Computed values

monoclinic HfO2 [P21/c], Si on Hf's site next to Zr on Hf's site, charge -1, C1 symmetry, local vibrational mode: the highest of 2, mainly a stretch of O-Si
functional: r2SCAN
mode kinetic energy fraction on O at 1.67 Å from the defect's Si: 0.70
mode kinetic energy fraction on the defect Si: 0.15
mode kinetic energy fraction on O at 1.70 Å from the defect's Si: 0.06

bixbyite In₂O₃ [Ia-3, cubic], magnesium atom occupying an indium lattice site next to a nitrogen atom occupying an oxygen lattice site, charge +2, C1 symmetry, local vibrational mode: the 2nd highest of 2, in a phonon gap
functional: r2SCAN
remark: may lie within the host's longitudinal optical band
mode kinetic energy fraction on the defect N: 0.45
mode kinetic energy fraction on O at 1.26 Å from the defect's N: 0.10
mode kinetic energy fraction on O at 1.99 Å from the defect's Mg: 0.05
mode kinetic energy fraction on the defect Mg: 0.03
tilt of the defect N atom's oscillation direction away from ⟨100⟩: 12 °

ordered Hf₀.₅Zr₀.₅O₂ [Pc, monoclinic], nitrogen atom occupying an oxygen lattice site next to a silicon atom occupying a hafnium lattice site, polar orthorhombic phase, Hf and Zr in alternate (001) planes, charge -1, at a 4-fold site of O, C1 symmetry, local vibrational mode: the 2nd highest of 3
functional: r2SCAN
mode kinetic energy fraction on the defect Si: 0.38
mode kinetic energy fraction on O at 1.65 Å from the defect's Si: 0.30
mode kinetic energy fraction on O at 1.64 Å from the defect's Si: 0.23
mode kinetic energy fraction on the defect N: 0.04

zinc-blende InP [F-43m], Si on In's site next to a vacancy of P, charge +1, Cs symmetry, local vibrational mode: the 3rd highest of 5, in a phonon gap
functional: r2SCAN
mode kinetic energy fraction on the defect Si: 0.25
kinetic energy fraction of the mode localized on the larger contributor of the 2 P neighbors at 2.29 Å from the defect Si: 0.16
fraction of the mode's kinetic energy on a P atom 2.29 Å from the defect's Si atom (smaller fraction of 2 such atoms): 0.16
mode kinetic energy fraction on the top contributor of 3 nearby In atoms: 0.07
fraction of the mode's kinetic energy on a nearby In atom (2nd largest contribution among 3 such atoms): 0.05
fraction of the mode's kinetic energy on a nearby In atom (3rd largest contribution among 3 such atoms): 0.05

4H-CSi, chlorine atom occupying a carbon lattice site next to a magnesium atom occupying a silicon lattice site, 4H polytype, charge 0, C1 symmetry, local vibrational mode: the only one, mostly of atoms other than the defect's Mg
functional: r2SCAN
remark: may lie within the host's longitudinal optical band
kinetic energy fraction of the mode localized on the larger contributor of the 2 C neighbors at 2.02 Å from the defect Mg: 0.24
fraction of the mode's kinetic energy on a C atom 2.02 Å from the defect's Mg atom (smaller fraction of 2 such atoms): 0.23

zinc-blende Si₀.₅Ge₀.₅, carbon atom occupying a silicon lattice site next to a silicon vacancy, an ordered alloy, charge -1, Cs symmetry, local vibrational mode: the highest of 3
functional: r2SCAN
remark: the ground state's spin is unsure; the cell may be too small
mode kinetic energy fraction on the defect C: 0.93
kinetic energy fraction of the mode localized on the larger contributor of the 2 Ge neighbors at 2.11 Å from the defect C: 0.02
fraction of the mode's kinetic energy on a Ge atom 2.11 Å from the defect's C atom (smaller fraction of 2 such atoms): 0.02
tilt of the defect C atom's oscillation direction away from ⟨110⟩: 2 °

wurtzite GaN, magnesium atom occupying a gallium lattice site next to a silicon atom occupying a gallium lattice site, charge 0, C1 symmetry, local vibrational mode: the 4th highest of 9, mainly a stretch of N-Si
functional: r2SCAN
remark: may lie within the host's longitudinal optical band
mode kinetic energy fraction on N at 1.79 Å from the defect's Si: 0.45
mode kinetic energy fraction on the defect Si: 0.17

molybdenite (MoS₂) [P6₃/mmc, hexagonal], chlorine atom occupying a sulfur lattice site next to interstitial hydrogen, 2H polytype, at the measured lattice, charge -1, Cs symmetry, local vibrational mode: the 3rd highest of 4
functional: r2SCAN
mode kinetic energy fraction on the defect H: 0.97
vibration angle of the defect's H atom with respect to the c-axis: 85 °

zincite (OZn), aluminum atom occupying a zinc lattice site next to a copper atom occupying a zinc lattice site, charge +1, Cs symmetry, local vibrational mode: the 4th highest of 7, mostly of atoms other than the defect's Al
functional: r2SCAN
mode kinetic energy fraction on O at 1.80 Å from the defect's Al: 0.32
fraction of the mode's kinetic energy on an O atom 1.79 Å from the defect's Al (larger fraction of 2 such atoms): 0.27
proportion of the vibrational mode's kinetic energy carried by an O neighbour 1.79 Å away from the Al of the defect (lesser share of 2 such neighbours): 0.26
mode kinetic energy fraction on O at 1.77 Å from the defect's Al: 0.10
mode kinetic energy fraction on the defect Al: 0.02

fluorite CaF₂, yttrium atom occupying a calcium lattice site next to interstitial hydrogen, charge 0, C4v symmetry, local vibrational mode: the 3rd highest of 3, mostly of atoms other than the defect's H
functional: r2SCAN
remark: may lie within the host's longitudinal optical band
proportion of the vibrational mode's kinetic energy carried by an F neighbour 2.62 Å away from the H of the defect (lesser share of 2 such neighbours): 0.03

wurtzite AlN [P63mc], vacancy of Al next to interstitial H, charge -1, C1 but nearly Cs symmetry, local vibrational mode: the highest of 3, mainly a stretch of N-H
functional: r2SCAN
mode kinetic energy fraction on the defect H: 0.94
mode kinetic energy fraction on N at 1.03 Å from the defect's H: 0.06
vibration angle of the defect's H atom with respect to the c-axis: 70 °

alpha-quartz GeO₂, silicon atom occupying a germanium lattice site next to a silicon atom occupying a germanium lattice site, charge 0, C1 symmetry, local vibrational mode: the 8th highest of 16, in a phonon gap
functional: r2SCAN
proportion of the vibrational mode's kinetic energy carried by an O neighbour 1.63 Å away from the Si of the defect (lesser share of 2 such neighbours): 0.03
proportion of the vibrational mode's kinetic energy carried by an O neighbour 1.62 Å away from the Si of the defect (3rd greatest share of 3 such neighbours): 0.03
vibration angle from the c-axis for one of the two defect Si atoms: 52 °

zinc-blende GaSb [F-43m], interstitial H next to interstitial H, charge 0, C1 but nearly Cs symmetry, local vibrational mode: the 4th highest of 4, mainly a rattling of the whole H2 molecule
functional: r2SCAN
mode kinetic energy fraction on the second of the defect's two H atoms: 0.50
fraction of the mode's kinetic energy on one of the two H atoms of the defect: 0.49
vibration angle from a ⟨100⟩ direction for the other defect H atom: 25 °

C-type O₃Y₂, aluminum atom occupying an yttrium lattice site next to a nitrogen atom occupying an oxygen lattice site, charge +4, C1 symmetry, local vibrational mode: the 3rd highest of 6
functional: r2SCAN
mode kinetic energy fraction on the defect Al: 0.43
mode kinetic energy fraction on O at 1.73 Å from the defect's Al: 0.40
mode kinetic energy fraction on O at 1.75 Å from the defect's Al: 0.14
tilt of the defect Al atom's oscillation direction away from ⟨110⟩: 7 °

2H-Se₂W, tantalum atom occupying a tungsten lattice site next to interstitial hydrogen, 2H polytype, at the measured lattice, charge 0, C2v symmetry, local vibrational mode: the 2nd highest of 3
functional: r2SCAN
mode kinetic energy fraction on the defect H: 1
vibration angle of the defect's H atom with respect to the c-axis: 90 °

cubic GaP, sulfur atom occupying a phosphorus lattice site next to interstitial hydrogen, charge 0, C3v symmetry, local vibrational mode: the 2nd highest of 3 found about its light atoms, a bend or wag of H across its bond to Ga, 2-fold degenerate
functional: r2SCAN
mode kinetic energy fraction on the defect H: 0.98

hexagonal La2O3 [P-3m1], Si on La's site next to a vacancy of O, charge +3, at a 4-fold site of O, 6-fold site of O and a 4-fold site of O, C1 symmetry, local vibrational mode: the 3rd highest of 4, mainly a stretch of O-Si
functional: r2SCAN
mode kinetic energy fraction on O at 1.68 Å from the defect's Si: 0.59
mode kinetic energy fraction on the defect Si: 0.15
mode kinetic energy fraction on O at 1.67 Å from the defect's Si: 0.12
fraction of the mode's kinetic energy on an O atom 1.66 Å from the defect's Si (larger fraction of 2 such atoms): 0.10
proportion of the vibrational mode's kinetic energy carried by an O neighbour 1.66 Å away from the Si of the defect (lesser share of 2 such neighbours): 0.03

B3 AlAs, oxygen atom occupying an arsenic lattice site next to a silicon atom occupying an aluminum lattice site, charge 0, C3v symmetry, local vibrational mode: the highest of 8, 2-fold degenerate
functional: r2SCAN
mode kinetic energy fraction on the defect O: 0.74
fraction of the mode's kinetic energy on an Al atom 1.90 Å from the defect's O (largest fraction among 3 such atoms): 0.07
mode kinetic energy fraction on Al at 1.90 Å from the defect O atom (2nd highest value among 3 such neighbors): 0.07
proportion of the vibrational mode's kinetic energy carried by an Al neighbour 1.90 Å away from the O of the defect (3rd greatest share of 3 such neighbours): 0.07

tetragonal OSn, interstitial hydrogen next to interstitial hydrogen, charge +2, C1 symmetry, local vibrational mode: the highest of 6, mainly a stretch of O-H
functional: r2SCAN
remark: the structure may be metastable in r2SCAN
mode kinetic energy fraction on the defect H with the shorter nearest-neighbor H–O distance: 0.94
mode kinetic energy fraction on O at 0.98 Å from the defect's H: 0.06
angle between the c axis and the displacement of the defect H atom with the shorter nearest-O distance: 40 °

copper oxide (Cu₂O) [Pn-3m, cubic], interstitial hydrogen, charge +1, Cs symmetry, local vibrational mode: the highest of 6 found about its light atoms, mainly a stretch of O-H
functional: r2SCAN
remark: the structure may be metastable in r2SCAN
mode kinetic energy fraction on the defect H: 0.94
mode kinetic energy fraction on O at 0.98 Å from the defect's H: 0.06
tilt of the defect H atom's oscillation direction away from ⟨111⟩: 5 °

diamond-cubic Ge, carbon on a lattice site next to antimony on a lattice site, at the measured lattice, charge +1, C3v symmetry, local vibrational mode: the 2nd highest of 2
functional: r2SCAN
mode kinetic energy fraction on the defect C: 0.95
tilt of the defect C atom's oscillation direction away from ⟨111⟩: 1 °